Calculated properties

- clean monoclinic HfO₂(001) slab, Cl atom (bonded to Cl, and to Hf of the surface) of intact adsorbed Cl2, θ = 0.95 nm⁻²: r²SCAN ΔSCF on r²SCAN+rVV10 geometries (remark: not checked against measurements; the surface is metastable, as it has a lower form; partly dissociated, with a bond stretched by over 18%; at best metastable, as a reacted form is lower; a bond of the surface opens) Cl 2p3/2 core-level shift (CLS) from Cl bonded to Cl in the free Cl₂ molecule -3.68 eV, Cl 2p3/2 core-level shift in the initial-state approximation (referenced to Cl bonded to Cl in gas-phase Cl₂) -1.14 eV, final-state contribution to the Cl 2p3/2 core-level shift relative to Cl bonded to Cl in gas-phase Cl₂ -2.54 eV